hexagonal Ag3DyGa2 (P6/mmm, No. 191)
functional: r2SCAN meta-GGA
remark: doubtful
density of states N(E) averaged over approximately E_F ± 0.2 eV: 1.297 states/eV per atom
spin polarization near the Fermi level: -64.30 %

orthorhombic zinc orthosilicate (Zn2SiO4) (Cmc2_1, No. 36)
functional: DFT (PBEsol)
electron effective mass m*: 0.27 m_0

triclinic Cs3GaI5K (P1, No. 1)
functional: SG4
remark: doubtful: it includes the strain energy of another functional's geometry
E_mix (ref. K4GaI5 and Cs4GaI5, both I4): 6.754 meV per atom

orthorhombic P3SbY4 (Cmmm, No. 65)
functional: HSE06 hybrid DFT
calculated E_g: 0.00 eV

Ba2CdH6 (Fm-3m)
functional: evGW0@r²SCAN
calculated E_g: 3.29 eV

LaScTa2O8 (C2)
functional: GW (G0W0@HSE06)
calculated direct band gap: 6.061 eV

CO2 (Cc)
functional: r2SCAN meta-GGA
E_form: -0.89 eV per atom

hexagonal Pt2SrZn3 (P6/mmm, No. 191)
functional: PET-MAD-S 1.6 (machine-learned potential)
E_form: -0.68 eV per atom